{"formula": "rutile zinc(II) fluoride", "lab value": "formation enthalpy = -764.9 kJ/mol (298 K)", "xc": "r2SCAN", "E_form [eV/atom]": -2.59}
{"formula": "C₁₂H₁₆Cl₂N₄Ni", "sg": "P2₁/c, monoclinic", "xc": "r2SCAN+rVV10", "depth of the opposite-spin VBM below the overall VBM [eV]": 0.64, "fully spin-polarised energy range at the bottom of the conduction band [eV]": 0.37}
{"formula": "ZrTi2ZnC", "sg": "P4/mmm", "xc": "r2SCAN", "Zr 4d contribution to N(EF) in states per eV per Zr atom": 0.51, "Ti 3d contribution to N(EF) in states per eV per Ti atom": 0.76, "Zn 3d contribution to N(EF) in states per eV per Zn atom": 0.017, "C 2p contribution to N(EF) in states per eV per C atom": 0.033}
{"formula": "Hf₃VMn₈", "sg": "P3m1, trigonal", "xc": "r2SCAN", "elastic stiffness constant C11 [GPa]": 219, "elastic stiffness constant C12 [GPa]": 25.9, "elastic stiffness constant C13 [GPa]": 20.3, "elastic stiffness constant C33 [GPa]": 221, "elastic stiffness constant C44 [GPa]": 83.2, "elastic stiffness constant C14 [GPa]": -2.0}
{"formula": "Sc₄Cr₂In₃C₃", "sg": "C2/c, monoclinic", "xc": "r2SCAN", "mean Bader effective charge QB of Sc [e]": 1.60, "mean Bader effective charge QB of Cr [e]": 0.92, "mean Bader effective charge QB of In [e]": -0.76, "mean Bader effective charge QB of C [e]": -1.98}
{"formula": "BaAg₂SiTeSe₃", "sg": "P1, triclinic", "xc": "r2SCAN+rVV10", "bulk modulus of elasticity [GPa]": 33.4}
{"formula": "La₆Ir₃Sb", "sg": "P2₁/m, monoclinic", "xc": "r2SCAN", "n(Sb 5s) per atom summed over filled states": 1.5, "mean energy of the filled antimony 5s states measured from the Fermi level [eV]": -9.06, "n(Sb 5p) per atom summed over filled states": 3.7, "mean energy of the filled antimony 5p states measured from the Fermi level [eV]": -2.24}
{"formula": "Na₂PbVBr₆", "sg": "R3, rhombohedral", "xc": "r2SCAN+U+rVV10", "in-plane electron effective mass m*ab [m₀]": 1.1, "electron effective mass along c [m₀]": 1.2}
{"formula": "Zr₃NiIrPtAl₃", "sg": "P-6, hexagonal", "xc": "r2SCAN", "450 nm reflectance [%]": 51, "550 nm reflectance [%]": 57, "633 nm reflectance [%]": 54, "650 nm reflectance [%]": 54}
{"formula": "Y₃Al₂Ge₂", "sg": "Immm, orthorhombic", "xc": "r2SCAN", "main component Vzz of the EFG tensor at Al [×10²¹ V/m²]": 1.17, "Al quadrupolar asymmetry parameter ηQ": 0.01, "abs(CQ) for Al [MHz]": 4.16, "max. NQR freq. (Al) [MHz]": 1.25, "main component Vzz of the EFG tensor at Ge [×10²¹ V/m²]": 4.65, "Ge quadrupolar asymmetry parameter ηQ": 0.51}
{"formula": "Na₃PaO₄", "sg": "Cmmm, orthorhombic", "xc": "r2SCAN", "first-neighbor distance r(Pa–O) [Å]": 2.05, "first-neighbor distance r(Na–O) [Å]": 2.33}
{"formula": "Hf₂Pd₂In", "sg": "P4/mbm, tetragonal", "xc": "r2SCAN", "worst-axis ρ0λ [×10⁻¹⁶ Ω m²]": 33.2}